| compound | symmetry | theory | remark | formation energy [eV/atom] |
|---|---|---|---|---|
| La$_{3}$Pt$_{2}$N$_{3}$P$_{2}$ | I4/mmm | MS-PBEl | doubtful: it includes the strain energy of another functional's geometry | -1.1 |
| SnAl$_{2}$O$_{4}$ | Cmcm | SevenNet-l3i5+D3(BJ) (machine-learned potential) | - | -2.3 |
| ReCr$_{8}$ | I4/mmm | DFT (PBEsol) | - | 0.0 |
| SnGeO4 | I-4 | SevenNet-l3i5 (machine-learned potential) | - | -1.5 |
| In$_{3}$ScO$_{6}$ | R-3 | LAK | - | -2.5 |
| CoNiAg$_{2}$Al$_{6}$ | Amm2 | HSE06 hybrid DFT | doubtful: it includes the strain energy of another functional's geometry | -0.1 |
| Ag$_{2}$CdGeS$_{2}$Se$_{2}$ | Fmm2 | DFT (PBEsol) | - | -0.3 |
| silver aluminum disulfide (AgAlS$_{2}$) | P4$_{2}$/m | DFT-LDA | doubtful: it includes the strain energy of another functional's geometry | -0.7 |
| LiTiRhPb | F-43m | revTPSS | - | -0.4 |
| Sb$_{4}$Al$_{3}$PAs$_{6}$ | R3m | r2SCAN meta-GGA | - | -0.1 |
| Al$_{3}$PAs$_{2}$ | P-3m1 | HSE06 hybrid DFT | - | -0.3 |
| Mg4ZrTaFe2Rh8 | I4/mmm | PET-OMat-S (machine-learned potential) | - | -0.5 |
| Mn8Sn | I4/mmm | r2SCAN meta-GGA | doubtful: it includes the strain energy of another functional's geometry | 0.5 |
| ordered HgS$_{0.8}$Te$_{0.2}$ | I-4 | TPSS | doubtful: it includes the strain energy of another functional's geometry | -0.1 |
| MgZnGa | I4mm | PET-OMat-S (machine-learned potential) | doubtful: it relaxed to a cell whose proportions differ from the given one's by over 8% | 0.0 |
| NaVN$_{2}$ | Fd-3m | PET-OMat-S+D3(BJ) (machine-learned potential) | - | -0.6 |
| Lu$_{3}$NiGa$_{2}$Zn$_{3}$ | P-62m | r2SCAN meta-GGA | - | -0.5 |
| Zr$_{4}$GaCdC$_{2}$ | P-6m2 | RPA@r2SCAN | - | -0.7 |
| MnCo$_{2}$Pd$_{4}$Pt | Fmm2 | DFT (PBEsol) | - | 0.0 |
| LaHgPb | P6$_{3}$mc | PET-MAD-S 1.6 (machine-learned potential) | doubtful: it relaxed to a cell whose proportions differ from the given one's by over 8% | -0.6 |
| FeCoPd | Pnma | DFT (PBEsol) | - | 0.1 |
| PtMo2Se2Te4 | P-6m2 | r2SCAN+rVV10 | - | -0.2 |
| CaNi$_{2}$AlAs | I-4m2 | DFT (PBEsol) | - | -0.5 |
| lutetium orthoarsenate (LuAsO$_{4}$) | I4$_{1}$/amd | r2SCAN meta-GGA | - | -2.6 |